According to r²SCAN with independent particles and HSE06's gap, Sr3GeO5 [P4/ncc] has a V-number of 44.3, a polarization-dependent absorption edge shift of 0.03 eV, a high-frequency dielectric constant ε∞ in the independent-particle approximation of 3.12, a theoretical maximum solar cell efficiency for a film 500 nm thick of 0.0 % and an absorption coefficient at 589 nm of 0.00 per μm.